1. Mg4Mo6O15 (Fmm2), neutral O vacancy: r2SCAN meta-GGA change of the net moment by a vacancy 0.00 μB
2. Ta5CuAu4 (Cmmm), neutral Cu vacancy: GGA-PBEsol change of the net moment by a vacancy 0.00 μB